Calculated properties

formula  system  method  remark  interatomic distance from the attacked Si center to the leaving-group O [Å]  distance of the molecule's chlorine atom from the attacked silicon atom [Å]  distance between the Cl of the molecule and the transferred H [Å]  separation between the departing oxygen and the hydrogen being transferred [Å]
Si28B6P4O75 model of BPSG with three B and two P for every 14 Si  reaction Si-O + HCl → Si-Cl + H-O of one molecule with one Si-O bond, IS, molecule beside a single 1.61 Å bond chosen for low ETS, 4 O around the attacked Si and 2 Si around the leaving O, whose other bond lies at 140° to this one  r²SCAN+rVV10  the glass is a bond-switching model  1.61  3.35  1.31  3.05